Calculated properties

The (100) surface of ZnAs2 [P21/c] was studied in DFT-r2SCAN, where its ionization energy equals 4.56 eV.

Within DFT-r2SCAN, PdPtP4 [P21/c] (carriers: holes, per-atom: 0.1) is found to have a superconducting temperature with 0.1 holes per atom in r2SCAN of 6.4 K, a superconducting temperature by anisotropic theory with 0.1 holes per atom in r2SCAN of 6.9 K, an electron-phonon coupling λ with 0.1 holes per atom in r2SCAN of 0.59 and a logarithmic mean energy of the phonons that couple with 0.1 holes per atom in r2SCAN of 28.3 meV.

Ga2As2HBr [P3m1] was studied in r²SCAN with independent particles and HSE06's gap, where its spread of the onset of absorption between polarisations equals 1.40 eV, its electronic permittivity by independent particles equals 7.06, its limiting solar efficiency of a film 500 nm thick equals 20.4 % and its absorption coefficient at 589 nm equals 1.23 per μm.

Within DFT-r2SCAN, a (2 1 0)-oriented surface of Ba2HgTaO6 [Fm-3m] is found to have a surface energy of 0.83 J/m2.

Within DFT-r2SCAN, Hf4O5N2 [I4cm] is found to have a bulk modulus of 242 GPa.

Sc4Nb5C4N5 [P-3m1] (spin-orbit: if heavy) was studied in DFT-r2SCAN, where its logarithmic mean energy of the phonons that couple in r2SCAN, with any correction for spin-orbit coupling equals 21.4 meV, its London penetration depth without defects in r2SCAN, with any correction for spin-orbit coupling equals 71 nm, its coherence length without defects in r2SCAN, with any correction for spin-orbit coupling equals 25 nm, its spread of the superconducting gap over the Fermi surface in r2SCAN, with any correction for spin-orbit coupling equals 90 % and its product of λ and the phonons' mean square energy in r2SCAN, with any correction for spin-orbit coupling equals 1144 meV².

Within DFT-r2SCAN, AlNbO3 [C2/m] is found to have a net magnetic moment of 0.00 μB/atom.

As2Se5 [Ama2] was studied in r²SCAN+rVV10, where its formation energy equals -0.06 eV/atom.